{"formula": "Sc4AlN5", "sg": "Immm", "case": "+4.5% biaxial strain in the (001) plane", "xc": "PBEsol", "volume per atom [Å^3/atom]": 11}
{"formula": "SiC", "sg": "P-6m2", "xc": "PBE", "static dielectric constant": 11, "observed": "SiC (wurtzite, P63mc): static permittivity 10 (298 K)"}
{"formula": "AgCu2In", "sg": "P3m1", "xc": "PBE", "remark": "doubtful", "average DOS within approximately ±0.2 eV of the Fermi level [states/eV per atom]": 0.280}
{"formula": "ScTaO4", "sg": "P21", "xc": "PBEsol", "a-axis lattice constant [Å]": 4.999, "b [Å]": 5.059, "c-axis lattice parameter [Å]": 5.202, "mass density [g cm⁻³]": 7.424, "mean nearest-neighbour (NN) spacing [Å]": 2.013, "lattice angle β of the conventional cell [°]": 99.71}
{"formula": "SnSi5", "sg": "P3m1", "case": "-1% biaxial strain in the (0001) plane", "xc": "GFN1-xTB (tight binding)", "remark": "without LO-TO splitting", "ω_max(Γ) [cm-1]": 470}
{"formula": "InGa5P6", "sg": "Cm", "case": "-1.5% (001) biaxial strain", "xc": "PBE", "a-axis lattice constant [Å]": 20.21, "b [Å]": 3.887, "c-axis lattice parameter [Å]": 6.891, "mass density [g cm⁻³]": 4.205, "mean nearest-neighbour (NN) spacing [Å]": 2.378, "minimum first-shell distance around P [Å]": 2.339}
{"formula": "ScGaBN3", "sg": "P-3m1", "xc": "r2SCAN", "mass density [g cm⁻³]": 4.309, "mean nearest-neighbour (NN) spacing [Å]": 1.828, "a-axis lattice constant [Å]": 3.485, "c-axis lattice parameter [Å]": 12.28, "Ga-site bond length averaged over the 5 nearest neighbours [Å]": 2.057}
{"formula": "FeGa3", "sg": "P42/mnm", "case": "-1% (001) biaxial strain", "xc": "r2SCAN", "remark": "doubtful", "electron effective mass m* [m_e]": 0.88}